DFT results

With the study of adsorption in HSE06+D4 (starting from r²SCAN's structures), we obtain for the (112) surface of Pd4S (space group P-421c) a H adsorption energy (HSE06+D4) of -0.77 eV.